| formula | space group | case | method | remark | result |
|---|---|---|---|---|---|
| In-doped wurtzite ZnO with In on 12.5% of cation sites and charge-compensating vacancies on 6.25% of cation sites | - | fully relaxed, single Zn39In6O48 SQS, single domain | HSE06 | not checked against measurements | elastic stiffness C11 175 GPa; elastic stiffness C12 100 GPa; elastic stiffness C13 83 GPa; elastic stiffness C33 157 GPa; elastic stiffness C44 39 GPa |
| monoclinic HfO2 | P21/c | As on O's site, threefold O site, charge -1, As relaxed off the site, no free-carrier scattering, averaged over directions | PBEsol (partly with r²SCAN force constants) + T-matrix and Boltzmann transport | the same calculation in r2SCAN missed its lab check on dopants that give free carriers; the defect's scattering is probably a little low; the host's anharmonic force constants fit less well than usual | κ_lat(300 K) at a defect concentration of 1×10¹⁷ cm⁻³ 13.1 W m⁻¹ K⁻¹; k_L (300 K, defect conc. 1e18 cm⁻³) 13.1 W m⁻¹ K⁻¹; phonon thermal conductivity at 300 K and a defect density of 1 × 10¹⁹ cm⁻³ 12.5 W m⁻¹ K⁻¹; κ_latt(300 K) at a defect concentration of 1×10²⁰ cm⁻³ 9.55 W m⁻¹ K⁻¹; lattice thermal conductivity κ_L (300 K, 1e21 defects/cm³) 4.66 W m⁻¹ K⁻¹ |